Relaxed structures from a DFT study of CHOH adsorbed on Rh(111) precovered with 1.9 (MeCp) per nm²

They can include metastable forms and reference structures, such as a clean host or a free molecule. Learned potentials proposed many of the starting structures, and made any amorphous part.

A slab (C19H23ORh100), relaxed in rev-vdW-DF2 with the first 50 atoms held:
143
Lattice="13.4753 0 0 -6.7377 11.67 0 0 0 25" pbc="T T F"
Rh 0 1.556 6
Rh 2.695 1.556 6
Rh 5.39 1.556 6
Rh 8.085 1.556 6
Rh 10.78 1.556 6
Rh -1.347 3.89 6
Rh 1.348 3.89 6
Rh 4.043 3.89 6
Rh 6.738 3.89 6
Rh 9.433 3.89 6
Rh -2.695 6.224 6
Rh 0 6.224 6
Rh 2.695 6.224 6
Rh 5.39 6.224 6
Rh 8.085 6.224 6
Rh -4.043 8.558 6
Rh -1.347 8.558 6
Rh 1.348 8.558 6
Rh 4.043 8.558 6
Rh 6.738 8.558 6
Rh -5.39 10.892 6
Rh -2.695 10.892 6
Rh 0 10.892 6
Rh 2.695 10.892 6
Rh 5.39 10.892 6
Rh 1.348 0.778 8.2
Rh 4.043 0.778 8.2
Rh 6.738 0.778 8.2
Rh 9.433 0.778 8.2
Rh 12.128 0.778 8.2
Rh 0 3.112 8.2
Rh 2.695 3.112 8.2
Rh 5.39 3.112 8.2
Rh 8.085 3.112 8.2
Rh 10.78 3.112 8.2
Rh -1.347 5.446 8.2
Rh 1.348 5.446 8.2
Rh 4.043 5.446 8.2
Rh 6.738 5.446 8.2
Rh 9.433 5.446 8.2
Rh -2.695 7.78 8.2
Rh 0 7.78 8.2
Rh 2.695 7.78 8.2
Rh 5.39 7.78 8.2
Rh 8.085 7.78 8.2
Rh -4.043 10.114 8.2
Rh -1.347 10.114 8.2
Rh 1.348 10.114 8.2
Rh 4.043 10.114 8.2
Rh 6.738 10.114 8.2
Rh 2.688 0.005 10.379
Rh 5.39 0.01 10.363
Rh -1.342 2.34 10.351
Rh 1.369 2.324 10.374
Rh 4.043 2.337 10.374
Rh 6.737 2.328 10.372
Rh 9.424 2.337 10.366
Rh -2.693 4.674 10.369
Rh 0.007 4.682 10.382
Rh 2.708 4.665 10.371
Rh 5.372 4.671 10.378
Rh 8.087 4.662 10.356
Rh -4.035 6.997 10.359
Rh -1.347 7 10.374
Rh 1.334 6.997 10.374
Rh 4.039 7.017 10.374
Rh 6.738 7.016 10.383
Rh -2.681 9.34 10.377
Rh -0.016 9.334 10.388
Rh 2.697 9.323 10.378
Rh 5.393 9.331 10.369
Rh 8.085 9.322 10.382
Rh 1.351 11.669 10.361
Rh 4.048 11.662 10.358
Rh 6.738 11.66 10.356
Rh 10.818 1.542 12.499
Rh -0.004 1.551 12.508
Rh -1.341 3.856 12.505
Rh 1.332 3.901 12.504
Rh 6.729 3.93 12.483
Rh 2.689 6.231 12.513
Rh 5.378 6.215 12.508
Rh 8.096 6.217 12.517
Rh -4.054 8.561 12.511
Rh 1.359 8.57 12.508
Rh -5.379 10.896 12.511
Rh -2.691 10.878 12.513
Rh 0.01 10.929 12.524
Rh 2.671 10.91 12.504
Rh 5.402 1.566 12.597
Rh -2.716 6.197 12.586
Rh 5.389 10.906 12.584
Rh 2.682 1.534 12.717
Rh 8.097 1.571 12.67
Rh 4.026 3.904 12.722
Rh 9.43 3.869 12.66
Rh 0.003 6.223 12.71
Rh 6.754 8.549 12.732
Rh -1.353 8.578 12.728
Rh 4.032 8.561 12.716
C 8.911 2.652 14.218
C 4.961 1.89 14.642
C -2.248 6.412 14.631
C 5.367 10.401 14.627
C 3.657 1.207 14.697
H 9.722 2.101 14.736
C 4.653 3.339 14.715
C 3.225 3.511 14.739
C -0.86 5.901 14.696
C 0.045 7.018 14.745
C -2.138 7.88 14.7
C 4.208 9.483 14.697
C 6.565 9.543 14.705
C 2.587 2.171 14.775
H 7.468 3.773 14.769
C 4.69 8.129 14.75
C 6.176 8.158 14.793
C -0.752 8.272 14.786
H 3.553 0.177 15.049
H 5.345 4.066 15.143
H -0.628 4.904 15.074
H -2.956 8.509 15.063
H 3.235 9.806 15.071
H 7.525 9.914 15.073
H 5.826 1.488 15.182
H 0.487 2.573 15.15
O 8.134 3.195 15.219
H 2.722 4.389 15.15
H -3.05 5.889 15.163
H 6.695 6.101 15.222
H 1.052 6.975 15.165
H 4.129 7.292 15.174
H 0.714 9.821 15.186
H 5.339 11.358 15.161
H 0.98 0.888 15.431
H 8.035 7.25 15.42
H -0.972 10.318 15.444
C 1.304 1.935 15.526
C -0.27 9.478 15.546
C 6.952 7.119 15.555
H 1.45 2.158 16.599
H 6.722 7.195 16.634
H -0.175 9.232 16.621

A slab (C19H23ORh100), relaxed in rev-vdW-DF2 with the first 50 atoms held:
143
Lattice="13.4753 0 0 -6.7377 11.67 0 0 0 25" pbc="T T F"
Rh 0 1.556 6
Rh 2.695 1.556 6
Rh 5.39 1.556 6
Rh 8.085 1.556 6
Rh 10.78 1.556 6
Rh -1.347 3.89 6
Rh 1.348 3.89 6
Rh 4.043 3.89 6
Rh 6.738 3.89 6
Rh 9.433 3.89 6
Rh -2.695 6.224 6
Rh 0 6.224 6
Rh 2.695 6.224 6
Rh 5.39 6.224 6
Rh 8.085 6.224 6
Rh -4.043 8.558 6
Rh -1.347 8.558 6
Rh 1.348 8.558 6
Rh 4.043 8.558 6
Rh 6.738 8.558 6
Rh -5.39 10.892 6
Rh -2.695 10.892 6
Rh 0 10.892 6
Rh 2.695 10.892 6
Rh 5.39 10.892 6
Rh 1.348 0.778 8.2
Rh 4.043 0.778 8.2
Rh 6.738 0.778 8.2
Rh 9.433 0.778 8.2
Rh 12.128 0.778 8.2
Rh 0 3.112 8.2
Rh 2.695 3.112 8.2
Rh 5.39 3.112 8.2
Rh 8.085 3.112 8.2
Rh 10.78 3.112 8.2
Rh -1.347 5.446 8.2
Rh 1.348 5.446 8.2
Rh 4.043 5.446 8.2
Rh 6.738 5.446 8.2
Rh 9.433 5.446 8.2
Rh -2.695 7.78 8.2
Rh 0 7.78 8.2
Rh 2.695 7.78 8.2
Rh 5.39 7.78 8.2
Rh 8.085 7.78 8.2
Rh -4.043 10.114 8.2
Rh -1.347 10.114 8.2
Rh 1.348 10.114 8.2
Rh 4.043 10.114 8.2
Rh 6.738 10.114 8.2
Rh 6.739 2.337 10.342
Rh 4.042 7 10.348
Rh 10.78 0.002 10.36
Rh 1.356 2.328 10.352
Rh 4.034 2.333 10.373
Rh -1.345 2.352 10.372
Rh 9.43 2.355 10.37
Rh -2.696 4.674 10.375
Rh -0.014 4.672 10.379
Rh 2.698 4.665 10.356
Rh 5.392 4.669 10.358
Rh 8.097 4.673 10.38
Rh -4.04 7.008 10.38
Rh -1.359 7.01 10.38
Rh 1.335 7.012 10.384
Rh 6.743 7.011 10.389
Rh -5.388 9.339 10.381
Rh -2.699 9.332 10.38
Rh -0.004 9.332 10.375
Rh 2.679 9.325 10.371
Rh 5.404 9.327 10.365
Rh -6.715 11.666 10.369
Rh -4.044 11.66 10.387
Rh -1.347 11.652 10.371
Rh 1.332 11.663 10.368
Rh 10.782 1.529 12.499
Rh 0.005 1.565 12.509
Rh 5.431 1.558 12.495
Rh 8.071 1.565 12.512
Rh 1.328 3.904 12.496
Rh 6.713 3.876 12.524
Rh 0.021 6.217 12.501
Rh 2.711 6.226 12.526
Rh 5.355 6.194 12.529
Rh 8.047 6.203 12.506
Rh 4.042 8.537 12.506
Rh -2.697 10.938 12.503
Rh 2.718 10.912 12.497
Rh 5.363 10.902 12.497
Rh -2.706 6.225 12.589
Rh -4.048 8.564 12.586
Rh -1.349 8.562 12.592
Rh 2.701 1.605 12.666
Rh -1.347 3.881 12.703
Rh 4.022 3.888 12.688
Rh 9.405 3.871 12.729
Rh 1.369 8.552 12.729
Rh 6.713 8.55 12.703
Rh -5.394 10.93 12.721
Rh 0.006 10.91 12.705
C 3.265 2.793 14.245
C -2.703 5.681 14.628
C -4.527 8.842 14.624
C -0.874 8.832 14.63
C -1.97 3.426 14.734
C -1.523 4.79 14.688
C 9.594 4.793 14.709
C 0.488 8.259 14.709
C 7.586 8.268 14.686
C 6.631 9.342 14.733
C -4.703 10.309 14.704
C -0.697 10.299 14.691
C 0.708 10.598 14.736
H 4.925 1.978 14.756
H 2.412 3.251 14.787
C 10.021 3.419 14.782
C 1.46 9.319 14.781
C -6.105 10.627 14.78
H -0.553 5.125 15.063
H 8.631 5.133 15.099
H 0.677 7.257 15.101
H 7.386 7.264 15.067
H -3.928 10.973 15.094
H -1.474 10.966 15.069
H 12.519 0.36 15.203
H 9.616 1.342 15.219
O 4.11 2.311 15.216
H -1.387 2.607 15.155
H -2.698 6.611 15.204
H -3.726 8.373 15.204
H -1.679 8.37 15.208
H 5.629 9.248 15.153
H 3.459 10.016 15.212
H 1.124 11.514 15.158
H 0.691 1.037 15.37
H 8.198 2.417 15.379
H 3.248 8.248 15.365
C 0.075 0.138 15.525
C 9.285 2.345 15.535
C 2.763 9.222 15.527
H 9.488 2.446 16.618
H 2.578 9.342 16.612
H -6.684 11.586 16.608

A slab (C19H23ORh100), relaxed in rev-vdW-DF2 with the first 50 atoms held:
143
Lattice="13.4753 0 0 -6.7377 11.67 0 0 0 25" pbc="T T F"
Rh 0 1.556 6
Rh 2.695 1.556 6
Rh 5.39 1.556 6
Rh 8.085 1.556 6
Rh 10.78 1.556 6
Rh -1.347 3.89 6
Rh 1.348 3.89 6
Rh 4.043 3.89 6
Rh 6.738 3.89 6
Rh 9.433 3.89 6
Rh -2.695 6.224 6
Rh 0 6.224 6
Rh 2.695 6.224 6
Rh 5.39 6.224 6
Rh 8.085 6.224 6
Rh -4.043 8.558 6
Rh -1.347 8.558 6
Rh 1.348 8.558 6
Rh 4.043 8.558 6
Rh 6.738 8.558 6
Rh -5.39 10.892 6
Rh -2.695 10.892 6
Rh 0 10.892 6
Rh 2.695 10.892 6
Rh 5.39 10.892 6
Rh 1.348 0.778 8.2
Rh 4.043 0.778 8.2
Rh 6.738 0.778 8.2
Rh 9.433 0.778 8.2
Rh 12.128 0.778 8.2
Rh 0 3.112 8.2
Rh 2.695 3.112 8.2
Rh 5.39 3.112 8.2
Rh 8.085 3.112 8.2
Rh 10.78 3.112 8.2
Rh -1.347 5.446 8.2
Rh 1.348 5.446 8.2
Rh 4.043 5.446 8.2
Rh 6.738 5.446 8.2
Rh 9.433 5.446 8.2
Rh -2.695 7.78 8.2
Rh 0 7.78 8.2
Rh 2.695 7.78 8.2
Rh 5.39 7.78 8.2
Rh 8.085 7.78 8.2
Rh -4.043 10.114 8.2
Rh -1.347 10.114 8.2
Rh 1.348 10.114 8.2
Rh 4.043 10.114 8.2
Rh 6.738 10.114 8.2
Rh 5.384 4.676 10.345
Rh -0.001 0.002 10.366
Rh 5.397 -0.001 10.376
Rh -1.344 2.341 10.357
Rh 1.357 2.34 10.38
Rh 4.05 2.326 10.36
Rh 6.742 2.318 10.371
Rh 9.422 2.333 10.368
Rh -2.686 4.66 10.368
Rh 0.001 4.668 10.37
Rh 2.677 4.66 10.379
Rh 8.091 4.662 10.357
Rh -4.034 6.999 10.356
Rh -1.333 7.002 10.384
Rh 1.333 7 10.372
Rh 4.032 7.017 10.377
Rh 6.736 7.022 10.376
Rh 2.7 9.329 10.374
Rh 5.39 9.334 10.369
Rh 8.076 9.33 10.37
Rh -2.693 9.353 10.378
Rh 0.001 9.354 10.378
Rh -4.035 11.656 10.378
Rh 1.345 11.663 10.392
Rh 4.046 11.665 10.36
Rh 0.007 1.532 12.51
Rh 10.818 1.539 12.499
Rh 2.689 1.56 12.509
Rh 4.05 3.888 12.509
Rh 6.7 3.924 12.492
Rh -2.73 6.226 12.513
Rh 2.7 6.236 12.505
Rh 5.378 6.198 12.501
Rh 8.095 6.222 12.52
Rh -4.051 8.542 12.514
Rh -1.348 8.541 12.507
Rh 1.345 8.559 12.515
Rh -5.373 10.889 12.51
Rh 2.686 10.901 12.507
Rh 5.391 1.573 12.6
Rh 8.127 1.603 12.646
Rh -1.357 3.886 12.576
Rh 5.391 10.907 12.592
Rh 1.358 3.873 12.72
Rh 9.421 3.893 12.652
Rh -0.001 6.231 12.717
Rh 6.746 8.546 12.731
Rh 4.031 8.553 12.711
Rh -2.707 10.88 12.738
Rh 0.014 10.901 12.708
C 8.89 2.713 14.217
C 5.406 1.035 14.642
C -0.937 4.164 14.624
C 5.35 10.392 14.628
C 6.575 0.131 14.714
C 4.218 0.16 14.714
H 9.722 2.2 14.745
C 0.394 3.534 14.696
C -0.697 5.622 14.698
C 0.721 5.858 14.747
C 4.665 8.124 14.747
C 4.188 9.478 14.693
C 6.544 9.528 14.706
C -0.625 10.443 14.746
H 7.329 3.688 14.76
C 1.417 4.544 14.784
C 6.151 8.145 14.792
C -2.109 10.449 14.789
H 3.255 0.516 15.091
H 7.536 0.461 15.107
H 0.534 2.511 15.056
H -1.449 6.312 15.084
H 3.212 9.802 15.062
H 7.497 9.905 15.082
H 5.419 1.983 15.19
O 8.056 3.179 15.208
H -1.786 3.724 15.159
H 3.505 5.018 15.159
H 6.606 6.08 15.245
H 1.18 6.755 15.171
H 4.101 7.291 15.173
H -2.605 8.376 15.186
H -0.052 9.609 15.158
H 5.328 11.346 15.168
H 7.998 7.178 15.386
H 3.066 3.321 15.45
C 2.707 4.357 15.537
C 6.914 7.092 15.55
C -2.853 9.386 15.549
H -3.94 9.513 15.458
H 2.552 4.583 16.609
H 6.716 7.197 16.633
H -2.587 9.441 16.622

A slab (C19H23ORh100), relaxed in rev-vdW-DF2 with the first 50 atoms held:
143
Lattice="13.4753 0 0 -6.7377 11.67 0 0 0 25" pbc="T T F"
Rh 0 1.556 6
Rh 2.695 1.556 6
Rh 5.39 1.556 6
Rh 8.085 1.556 6
Rh 10.78 1.556 6
Rh -1.347 3.89 6
Rh 1.348 3.89 6
Rh 4.043 3.89 6
Rh 6.738 3.89 6
Rh 9.433 3.89 6
Rh -2.695 6.224 6
Rh 0 6.224 6
Rh 2.695 6.224 6
Rh 5.39 6.224 6
Rh 8.085 6.224 6
Rh -4.043 8.558 6
Rh -1.347 8.558 6
Rh 1.348 8.558 6
Rh 4.043 8.558 6
Rh 6.738 8.558 6
Rh -5.39 10.892 6
Rh -2.695 10.892 6
Rh 0 10.892 6
Rh 2.695 10.892 6
Rh 5.39 10.892 6
Rh 1.348 0.778 8.2
Rh 4.043 0.778 8.2
Rh 6.738 0.778 8.2
Rh 9.433 0.778 8.2
Rh 12.128 0.778 8.2
Rh 0 3.112 8.2
Rh 2.695 3.112 8.2
Rh 5.39 3.112 8.2
Rh 8.085 3.112 8.2
Rh 10.78 3.112 8.2
Rh -1.347 5.446 8.2
Rh 1.348 5.446 8.2
Rh 4.043 5.446 8.2
Rh 6.738 5.446 8.2
Rh 9.433 5.446 8.2
Rh -2.695 7.78 8.2
Rh 0 7.78 8.2
Rh 2.695 7.78 8.2
Rh 5.39 7.78 8.2
Rh 8.085 7.78 8.2
Rh -4.043 10.114 8.2
Rh -1.347 10.114 8.2
Rh 1.348 10.114 8.2
Rh 4.043 10.114 8.2
Rh 6.738 10.114 8.2
Rh 5.386 4.677 10.349
Rh 5.396 0 10.375
Rh 13.471 0.002 10.367
Rh -1.349 2.345 10.369
Rh 1.353 2.337 10.371
Rh 4.05 2.327 10.361
Rh 6.741 2.319 10.372
Rh 9.422 2.331 10.369
Rh -2.681 4.656 10.377
Rh -0.002 4.668 10.373
Rh 2.686 4.665 10.367
Rh 8.094 4.66 10.357
Rh -4.034 6.998 10.356
Rh -1.334 7 10.381
Rh 1.334 7.002 10.371
Rh 4.032 7.014 10.375
Rh 6.734 7.015 10.371
Rh 2.706 9.327 10.376
Rh 5.389 9.333 10.374
Rh 8.077 9.331 10.365
Rh -2.692 9.353 10.377
Rh 0.002 9.355 10.377
Rh -4.037 11.657 10.376
Rh 1.343 11.664 10.389
Rh 4.046 11.664 10.362
Rh 0 1.531 12.51
Rh 10.813 1.532 12.502
Rh 2.681 1.566 12.507
Rh 4.042 3.892 12.515
Rh 6.698 3.924 12.494
Rh -2.731 6.225 12.51
Rh 2.701 6.237 12.51
Rh 5.378 6.198 12.507
Rh 8.097 6.217 12.519
Rh -4.047 8.539 12.509
Rh -1.346 8.545 12.503
Rh 1.345 8.558 12.512
Rh -5.378 10.894 12.506
Rh 2.686 10.903 12.503
Rh 5.384 1.574 12.597
Rh 1.365 3.88 12.605
Rh 9.413 3.883 12.636
Rh 5.381 10.899 12.623
Rh 8.118 1.6 12.65
Rh -1.35 3.882 12.694
Rh 0.005 6.236 12.702
Rh 6.756 8.548 12.681
Rh 4.028 8.558 12.739
Rh -2.715 10.881 12.732
Rh 0.007 10.902 12.709
C 8.884 2.713 14.214
C 5.38 1.039 14.64
C 5.374 10.29 14.648
C 6.55 0.137 14.712
C 4.195 0.161 14.709
H 9.714 2.196 14.739
C -0.447 3.573 14.684
C 0.926 4.141 14.658
C -1.414 4.635 14.733
C 0.729 5.614 14.681
C -0.676 5.915 14.732
C 4.743 8.007 14.74
C 6.217 8.068 14.715
C 6.592 9.456 14.679
C -0.648 10.447 14.742
H 7.352 3.732 14.772
C 4.224 9.352 14.762
C -2.132 10.452 14.785
H 7.547 9.846 15.033
H 3.231 0.512 15.085
H 7.504 0.472 15.116
H -0.632 2.563 15.06
H -2.421 4.544 15.144
H 1.507 6.279 15.066
H 4.208 7.146 15.149
H 6.843 7.264 15.107
H -2.721 8.386 15.133
H 2.563 10.701 15.08
H 5.388 1.988 15.186
O 8.068 3.201 15.21
H -1.096 6.827 15.158
H -0.076 9.617 15.163
H 5.35 11.227 15.22
H 2.046 2.447 15.404
H 2.975 3.965 15.354
H 2.192 8.986 15.404
C -2.882 9.395 15.548
H -3.963 9.587 15.535
C 2.972 9.757 15.485
C 1.981 3.535 15.557
H 1.731 3.719 16.62
H -2.549 9.39 16.603
H 3.197 9.922 16.556
